Calculations on a surface Zr atom (bonded to 6 O; 1.4 Å below the adsorbate-free surface's top heavy atom) beside intact adsorbed EtCOOH on hydroxylated monoclinic ZrO2(-111), with 4.5 bridging OH per nm² (coverage 0.75 per nm²) with HSE06 ΔSCF on r²SCAN+rVV10 geometries (remark: its lab check passed, but had no case like this; at best metastable, as a reacted form is lower; a bond of the surface opens; less sure for a transition metal in a compound) yield an EB(Zr 3d5/2) − EB(substrate Zr 3d5/2) of 0.33 eV.